First-principles data

Task: estimate the DFT-r2SCAN result for Mg6PtCu5 (Cmmm, #65).
Answer: Pt 5d projected DOS at the Fermi level (states/eV per Pt atom) 0.17 and Cu 3d projected DOS at the Fermi level (states/eV per Cu atom) 0.060

Q: What does DFT-r2SCAN give for PbCuScSeS2 (Cmcm, #63)?
A: The valence-band separation Ev1 − Ev2 is 0.10 eV.

Task: estimate the DFT-r2SCAN result for Na2LiNpO4 (P2/m, #10).
Answer: shortest Np–O distance 1.97 Å, shortest Li–O distance 2.05 Å and shortest Na–O distance 2.34 Å

Q: What does DFT-r2SCAN give for Sr2Ni3PdAs4 (P-4m2, #115)?
A: The Drude plasma frequency is 3.69 eV, the √⟨v_F²⟩ is 3.92 ×10⁵ m/s, the ρ0 × λ is 16.6 ×10⁻¹⁶ Ω m², the smallest intraband plasma frequency is 2.78 eV, the Drude plasma energy (maximum over directions) is 4.07 eV and the product of bulk resistivity and mean free path (ρ0λ) along the optimal axis is 13.7 ×10⁻¹⁶ Ω m².

Task: estimate the r²SCAN+rVV10 result for La6AsP2Te3 (C2/m).
Answer: hyperbolic window width 0.09 eV and mean imaginary dielectric constant ε₂ due to interband transitions at wavelengths of 800 to 2500 nm 6.0

Q: What does r²SCAN + spin-orbit coupling give for Ca3Al3N5 (P-1)?
A: The valence-band spin splitting is 0.00 meV, the valence-band spin-splitting coefficient α is 0.00 eV Å, the spin splitting of the conduction band is 0.00 meV and the k-linear conduction-band spin-splitting coefficient is 0.00 eV Å.

Q: What does r²SCAN shifted to the HSE06 gap give for Li4PtCrO6 (C2)?
A: The zero-frequency electronic refractive index is 2.33, the electronic part of the relative permittivity (εel) is 5.42, the real part of the complex refractive index at 589 nm is 2.75, the long-wavelength birefringence is 0.244, the optical anisotropy Δn (589 nm) is 0.793 and the direct absorption onset at α = 1 μm⁻¹ is 1.96 eV.

Task: estimate the DFT-r2SCAN result for YHf2Fe9 (R-3m, #166).
Answer: occupation n_4d per Y atom 2.4, occupied Y 4d band centre relative to EF -2.29 eV, occupation n_5d per Hf atom 3.1, occupied Hf 5d band centre relative to EF -2.27 eV, occupation n_3d per Fe atom 6.8 and occupied Fe 3d band centre relative to EF -2.31 eV